First-principles data

With r²SCAN, we obtain for the Cu self-interstitial in CuGe₁₂Si₁₆P₃ (P1, No. 1) a relaxation volume of one Cu interstitial of 14.6 Å³ and a change in total magnetization of the cell upon insertion of one Cu atom of 1 μB.

With r²SCAN+rVV10, we obtain for a Cu interstitial defect in Zn₂TeSe (P-4m2, No. 115) a relaxation volume of one Cu interstitial of 16.5 Å³ and a change in total magnetization of the cell upon insertion of one Cu atom of 0.00 μB.

With r²SCAN, we obtain for a Cu interstitial defect in Pt₁₃B₂ (P-1, No. 2) a relaxation volume of one Cu interstitial of -0.6 Å³ and a change in total magnetization of the cell upon insertion of one Cu atom of 0.00 μB.

Calculations on interstitial Cu in Ni8Pd3As4 (Fm-3m) with r²SCAN yield a relaxation volume of one Cu interstitial of 12.8 Å³ and a change in total magnetization of the cell upon insertion of one Cu atom of 0.00 μB.

With r²SCAN, we obtain for a Cu interstitial defect in orthorhombic trizirconium tetranitride a relaxation volume of one Cu interstitial of 8.2 Å³ and a change in total magnetization of the cell upon insertion of one Cu atom of 0.00 μB.

With r²SCAN, we obtain for interstitial Cu in MnCuAs (Pnma) a relaxation volume of one Cu interstitial of 17.5 Å³ and a change in total magnetization of the cell upon insertion of one Cu atom of 0.14 μB.

Calculations on a Cu interstitial defect in orthorhombic manganese germanium nitride with r²SCAN yield a relaxation volume of one Cu interstitial of 14.5 Å³ and a change in total magnetization of the cell upon insertion of one Cu atom of 1 μB.

Calculations on a Cu interstitial defect in akimotoite (magnesium metasilicate) (R-3, No. 148) with r²SCAN yield a relaxation volume of one Cu interstitial of 18.0 Å³.